DFT results

| Compound | Space group | expt. | Theory | Remark | Result |
|---|---|---|---|---|---|
| Mn₃N | P6₃22, #182 | - | DFT (r2SCAN) | - | mass per unit volume 6.29 g/cm^3; formation energy with respect to competing phases 45 meV atom⁻¹; cohesive energy Ec 3.95 eV/atom; N(EF) 0.46 per eV per atom |
| Li₂MgB₃ | P6₃/mmc, #194 | - | r2SCAN, for the best-conducting or the mean polarisation | - | lowest plasmon energy (best-conducting or mean polarization) 7.10 eV |
| Nb2MnCo2NiSb3 | Imm2 | - | DFT (r2SCAN) | the magnetic order is undecided | magnetization M 0.00 μB per atom |
| KHg | P-1, #2 | density 5.47 g/cm³ (KHg type, triclinic) | DFT (r2SCAN) | - | mass per unit volume 5.32 g/cm^3; formation energy with respect to competing phases -19 meV atom⁻¹; cohesive energy Ec 0.92 eV/atom; N(EF) 0.37 per eV per atom |
| Zr₄NbN₂ | I4/mmm, #139 | - | DFT (PBEsol) | - | K0 171 GPa |
| HfB2O5 | Pbcn | - | DFT (r2SCAN) | without LO-TO splitting | highest Γ-point phonon frequency 1516 cm-1 |
| CaGe | Cmcm, #63 | - | DFT (PBEsol) | - | magnetization M 0.00 μB per atom |
| Li3CrF6 | P21/c | - | derived from harmonic phonons (r2SCAN+U, with PBEsol+U's Born charges) | - | harmonic CV per unit volume at 298 K from r2SCAN with a Hubbard U correction 3.49 MJ/(m³·K) |